First-principles data

ordered PbS0.2Se0.4Te0.4 (space group No. 12), (010) face, 6.6 Å film by WC => WF 4.2 eV
ScZrPSe (space group No. 160), (11-20) face, 9.2 Å film by HSE => WF 3.4 eV